First-principles data

- MgMnFeS3 (space group P4/nmm): r2SCAN+rVV10 volume 17.6 Å³/atom
- CrAlSi2 (space group Cmcm): r²SCAN bulk modulus 140 GPa